Ni3Fe [I4/mmm], (100) surface, 3.5 Å film by PW91 → WF 4.51 eV